- monoclinic Tl₂Ag₂TeS in P2₁/m, (100) surface plane: r²SCAN+rVV10 ionisation energy 4.33 eV
- rhombohedral PbNiMn₂O₆ in R3̄, (0001) surface plane: r2SCAN meta-GGA ionisation energy 4.39 eV
- orthorhombic ScAlO₃ in Pnma, (001) surface plane: r2SCAN meta-GGA ionisation energy 6.71 eV
- cubic Rb₂GeCl₆ in Fm3̄m, (111) surface plane: r²SCAN+rVV10 ionisation energy 6.89 eV
- HgIn2Te4 in P-42m, (001) surface: r²SCAN+rVV10 ionisation energy 5.04 eV
- andalusite (Al₂SiO₅), (110) surface plane: r2SCAN meta-GGA ionisation energy 7.75 eV
- VO in Pmmn, (010) surface: r²SCAN+U ionisation energy 2.13 eV
- Bi3S4Cl in C2/m, (100) surface: r2SCAN meta-GGA ionisation energy 6.22 eV
- tetragonal Sr₃Ge₂O₇ in I4/mmm, (001) surface plane: r2SCAN meta-GGA ionisation energy 3.79 eV
- orthorhombic La₃GaO₆ in Cmc2₁, (110) surface plane: r2SCAN meta-GGA ionisation energy 4.96 eV
- tetragonal SiTe₂ in I4̄2d, (101) surface plane: r2SCAN meta-GGA ionisation energy 5.42 eV
- monoclinic Se₈S in C2, (100) surface plane: r²SCAN+rVV10 ionisation energy 5.35 eV
- KAlO2 in Pbca, (011) surface: r²SCAN+rVV10 ionisation energy 3.22 eV
- monoclinic PbGdFeTiO₆ in Pc, (010) surface plane: r2SCAN meta-GGA ionisation energy 5.67 eV
- orthorhombic Bi₂SnS₄ in Pnma, (100) surface plane: r2SCAN meta-GGA ionisation energy 5.35 eV
- Tl2MgGeSe4 in C2/c, (001) surface: r²SCAN+rVV10 ionisation energy 5.69 eV